First-principles data

cubic BaF2(111)/graphene junction; r2SCAN+rVV10 (remark: an idealized interface; this method failed its lab check); reciprocal of the frozen-ion interface capacitance per unit area: 7.8 m²/F; clamped-ion EOT penalty: 2.7 Å
Pm-3m LaAlO3(110) on Im-3m Ta(110); r2SCAN+rVV10 (remark: an idealized interface; this method failed its lab check); reciprocal of the frozen-ion interface capacitance per unit area: -2.3 m²/F; clamped-ion EOT penalty: -0.8 Å
rhombohedral LaAlO3(01-12) (distorted by relaxation)/GdFeO3-type SrRuO3(010) junction; r2SCAN+rVV10 (remark: an idealized interface; this method failed its lab check); reciprocal of the frozen-ion interface capacitance per unit area: 2.7 m²/F; clamped-ion EOT penalty: 0.9 Å
Pm-3m BaZrO3(110) on Fm-3m CoSi2(110); r2SCAN+rVV10 (remark: an idealized interface; this method failed its lab check); reciprocal of the frozen-ion interface capacitance per unit area: -2.5 m²/F; clamped-ion EOT penalty: -0.9 Å
cubic BaF2(111)/face-centered cubic Pt(111) junction; r2SCAN+rVV10 (remark: an idealized interface; this method failed its lab check); reciprocal of the frozen-ion interface capacitance per unit area: 0.3 m²/F; clamped-ion EOT penalty: 0.1 Å
cubic ZrO2(111)/ML SnS2 junction; r2SCAN+rVV10 (remark: an idealized interface; this method failed its lab check); reciprocal of the frozen-ion interface capacitance per unit area: 5.4 m²/F; clamped-ion EOT penalty: 1.9 Å
Fm-3m BaF2(111) on Fm-3m Ag(111); r2SCAN+rVV10 (remark: an idealized interface; this method failed its lab check); reciprocal of the frozen-ion interface capacitance per unit area: 1.3 m²/F; clamped-ion EOT penalty: 0.4 Å
t-ZrO2(101)/face-centered cubic Rh(111) junction; r2SCAN+rVV10 (remark: an idealized interface; this method failed its lab check); reciprocal of the frozen-ion interface capacitance per unit area: -0.4 m²/F; clamped-ion EOT penalty: -0.1 Å